| compound | space group | method | L* | a* coordinate in CIELAB color space | b* | CIELAB chroma C* |
|---|---|---|---|---|---|---|
| SnInRh2Sr | P4/nmm | DFT (r2SCAN) | 79 | 4 | 1 | 4 |
| Sn2Ni2Sr | P4/nmm | DFT (r2SCAN) | 75 | 6 | 9 | 11 |
| RuCo2ZrB | P4/mmm | DFT (r2SCAN) | 78 | -1 | -1 | 2 |
| In2Pt6B | Fm-3m | DFT (r2SCAN) | 83 | 1 | 5 | 5 |
| Zn3AgSc2 | Pmm2 | DFT (r2SCAN) | 77 | 6 | 7 | 9 |
| Y3Sb2As | P-3m1 | r2SCAN+rVV10 | 69 | 0.00 | 1 | 2 |
| Ni2Cu3In | P6/mmm | DFT (r2SCAN) | 77 | 0.00 | -3 | 3 |
| ScHfZn6 | Amm2 | DFT (r2SCAN) | 79 | 0.00 | 6 | 6 |
| Ni6Ge2Si | P-62m | DFT (r2SCAN) | 80 | 0.00 | 6 | 6 |
| Ti2AgAu | P4mm | DFT (r2SCAN) | 82 | -3 | 11 | 11 |
| Ga2Ni3La | P6/mmm | DFT (r2SCAN) | 79 | 2 | 7 | 7 |
| Ga2Mg3Ca2 | C2/m | DFT (r2SCAN) | 86 | -1 | 4 | 5 |
| Ag3Se2 | C2/m | DFT (r2SCAN) | 64 | -1 | -3 | 3 |
| PtRhWV | Pmmm | DFT (r2SCAN) | 84 | -1 | 4 | 4 |
| La2Cu2Ga3 | C2/m | DFT (r2SCAN) | 80 | -1 | 0.00 | 1 |
| Ir3Sm2Ge5 | Ibam | DFT (r2SCAN) | 71 | 1 | 0.00 | 1 |
| AlNi12VTi2 | P-6m2 | DFT (r2SCAN) | 85 | 0.00 | 1 | 1 |
| Zr3LiSe6 | P-3m1 | r2SCAN+rVV10 | 70 | -6 | 11 | 12 |
| Sr3GeN | Pm-3m | r2SCAN+rVV10 | 51 | -3 | -13 | 13 |
| NiPd4 | I4/mmm | DFT (r2SCAN) | 87 | 1 | 3 | 3 |
| GaNi3Ca2Ge4 | P-4m2 | DFT (r2SCAN) | 74 | 1 | 9 | 9 |
| AlSrGe | P-6m2 | DFT (r2SCAN) | 69 | -8 | -1 | 8 |
| Ag3Rh2Mg3 | P-62m | DFT (r2SCAN) | 79 | 6 | 0.00 | 6 |
| InRhHf2 | P4/mmm | DFT (r2SCAN) | 76 | 1 | 2 | 2 |